First-principles data

ordered ZnSi0.75Ge0.25O3 in P-1, no. 2, pressure: 10 GPa
functional: rigid-ion Morse (force field)
volume per atom: 8.4 Å³ per atom

Ca2LaPO6 in P21/c
functional: PBEsol
volume per atom: 12.1 Å³ per atom